Calculated properties

CsFe2O3(OH) (P21); DFT-PBE; site magnetic moment (max.): 3.14 μB; saturation magnetization: 0.00 T; energy change from FM to the most stable non-FM ordering: -722 meV per magnetic atom